First-principles data

Q: What does r2SCAN with spin–orbit coupling give for hole-type charge carriers in γ-BeLi₂SiO₄?
A: The Seebeck coefficient at 300 K (doping 1e+18 per cm³) is 620 μV/K, the Seebeck coefficient at 300 K (doping 1e+19 per cm³) is 423 μV/K, the Seebeck coefficient at 300 K (doping 1e+20 per cm³) is 235 μV/K and the Seebeck coefficient at 300 K (doping 1e+21 per cm³) is 116 μV/K.